{"compound": "Ni3TeO6", "space_group": "Ia-3", "system": "temperature: 300", "method": "Boltzmann equation in PET-OMat, on a structure that the potential relaxed and DFT didn't", "κC/(κP + κC) at room temperature (phonon BTE, ML potential) [%]": 13.36, "four-phonon scattering rate normalized to the total rate for heat-carrying phonons at room temperature (BTE with MLP force constants) [%]": 4.1, "cutoff MFP giving half of the total lattice thermal conductivity at room temperature by the BTE with a machine-learned force field [nm]": 55.6, "a-axis lattice thermal conductivity at room temperature (BTE, machine-learned potential) [W/(m K)]": 5.62, "lattice contribution to the thermal conductivity along b at room temperature (Boltzmann transport, ML interatomic potential) [W/(m K)]": 5.62, "lattice thermal conductivity along [001] at room temperature obtained by solving the BTE with MLIP force constants [W/(m K)]": 5.62}